With PET-OMat-S (machine-learned potential), we obtain for MoZr2TaB8 (space group Pmmm) a bulk modulus B0 of 257 GPa. With rSCAN, we obtain for bcc Fe (space group Im-3m) a bulk modulus B0 of 187 GPa. In experiments on it, the bulk modulus is 170 GPa (isothermal).